Simulation summary

## α-cristobalite SiO₂(101) surface with 2.4 trimethylsiloxy and 2.4 OH groups per nm², band of the symmetric Si-C stretch of CH3 bonded to Si (mixed with the motion of the slab's own bonds; 4 modes per cell), computational cell 1.6 nm² in area
r2SCAN+rVV10 results
remark: such values missed their lab check in r2SCAN+rVV10; one of several forms of this termination; less sure, as it couples to atoms that were held
harmonic frequency ω of the band's lowest-frequency mode: 597 cm⁻¹
maximum harmonic wavenumber among the band's modes: 609 cm⁻¹